DFT results

Within r2SCAN+U, CeAc3O6 (R-3, no. 148) is found to have a computed VBM–CBM gap of 0.43 eV. Within HSE06, BaSbAs2 (C2/m, no. 12) is found to have a computed VBM–CBM gap of 0.00 eV. ScSe5 (Cmcm) was studied in HSE06, where its computed VBM–CBM gap equals 0.00 eV. Within HSE06, YbThGe2O7 (C2, no. 5) is found to have a computed VBM–CBM gap of 0.91 eV.